Calculated properties

1. MgMnBr6 in P-31m: r²SCAN+U+rVV10 Vzz at the Mg nucleus -0.38 ×10²¹ V/m², η of the EFG at Mg 0.00, abs(CQ) for Mg 1.84 MHz, max. NQR freq. (Mg) 0.552 MHz, Vzz at the Mn nucleus 0.046 ×10²¹ V/m², η of the EFG at Mn 0.03
2. Rb3Ru2Cl9 in P6_3/mmc: r²SCAN+rVV10 ab-plane effective electron mass 4.8 m_e, me* along c 38 m_e
3. BaRu4Ge4 in I4/m: r2SCAN minimum Ru–Ge interatomic distance 2.42 angstrom, minimum Ba–Ge interatomic distance 3.50 angstrom
4. Sc4MgC2Te in P-6m2: r2SCAN resistivity × MFP, worst axis 640 ×10⁻¹⁶ Ω m²
5. Pd3Au in Imm2: r2SCAN plasma frequency ωp 5.18 eV, √⟨v_F²⟩ 4.02 ×10⁵ m/s, figure of merit ρ0λ 9.01 ×10⁻¹⁶ Ω m², plasma frequency along the direction where it is lowest 4.69 eV, ħω_p (max) 5.69 eV, electrical resistivity times electron mean free path (ρ·λ) for transport along the best axis 7.40 ×10⁻¹⁶ Ω m²
6. Na6NpO6 in R-3: r²SCAN+U Js 0.065 T
7. Fe13Pt3 in Amm2: r2SCAN mean atoms-in-molecules (AIM) charge on Fe 0.23 e, mean atoms-in-molecules (AIM) charge on Pt -0.99 e
8. Ti2TaZn2 in I4/mmm: r2SCAN Vzz at the Ti nucleus -0.04 ×10²¹ V/m², Vzz at the Ta nucleus -12.8 ×10²¹ V/m², η of the EFG at Ta 0.04, abs(CQ) for Ta 983 MHz, max. NQR freq. (Ta) 211 MHz, Vzz at the Zn nucleus -1.41 ×10²¹ V/m²